Simulation summary

Calculations on CuFeCl₄ (P-42c, No. 112) with a study of an altermagnet's splitting in HSE06 (with r2SCAN+U's k-mesh correction) (remark: from a coarse k-mesh) yield a mean AM spin splitting at the HSE06 level of 0.044 eV.

With PBE, we obtain for Lu₆RuTe₂ (P-62m, No. 189) a calculated electronic band gap of 0.00 eV.